{"formula": "ordered Ti0.5Zr0.5N", "sg": "P-6m2, #187", "xc": "PBE", "crystal density [g cm⁻³]": 6.379, "mean nearest-neighbour distance [angstrom]": 2.198, "lattice parameter along the a axis [angstrom]": 3.076, "cell length c [angstrom]": 5.307, "mean interatomic distance between titanium and its 6 nearest neighbouring atoms [angstrom]": 2.178}